First-principles data

FeTaSe3 [C2/m, no. 12]; r²SCAN+rVV10; calculated band-gap energy 0.00 eV
ilmenite-type calcium stannate; r²SCAN+U; formation energy per atom -2.58 eV per atom